Simulation summary

Formula	Symmetry	Case	Theory	Result	experiment
tin antimonide	No. 119	-	DFT (PBEsol)	unit-cell parameter a 5.948 Å; length of lattice vector c 3.134 Å; crystal density 7.203 g cm⁻³; average nearest-neighbor distance 3.076 Å; shortest nearest-neighbor distance 3.076 Å	SnSb (B1, Fm-3m): density = 6.94 g/cm³
yttrium niobate	No. 4	Sr incorporated on the Y sublattice (SrY), on 1 of 4 sublattice sites	PW91	total magnetic moment per cell 0.978 μB; maximum spin magnetic moment on a single atom 0.217 μB	-